DFT results

## InGaZnO₄ in the amorphous phase, In atom (bonded to 6 O; 3.95 Å from the defect) at an O vacancy holding one H (charge -1; as H on metal; the missing O was bonded to 1 In, 2 Ga and 1 Zn; nearest metals Ga at 2.0 Å, Zn at 2.0 Å, Ga at 2.2 Å, In at 2.4 Å and Zn at 3.3 Å)
r2SCAN meta-GGA results
remark: not checked against measurements; a learned potential made the glass; it may ionize in a larger cell; metals trap two of the electrons, and in HSE06 such forms are almost never as stable as charge +1; without the cell's charged background, about 0.2 eV higher per unit of positive charge; with the core hole its sign may differ
initial-state indium 1s core-electron binding energy minus its mean value in the film without defects: -0.13 eV
initial-state ΔBE(In 1s) vs. the same atom without the defect: -0.08 eV